According to r²SCAN-D4//PBE0-D3(BJ), the gas-phase reaction In(MeCp)3 → In(MeCp)2 + MeCp (remark: not checked against measurements; a species has a lower, rearranged form) has a bond dissociation enthalpy at 298 K of 178.8 kJ mol⁻¹.
According to PBE0-D3(BJ), the gas-phase reaction Mo(CO)5(PH3) → Mo(CO)5 + PH3 (remark: this method missed its lab check) has a bond dissociation enthalpy at 298 K of 145.6 kJ mol⁻¹ and an entropy change of the reaction at 298 K and 1 bar of 124 J/(mol K).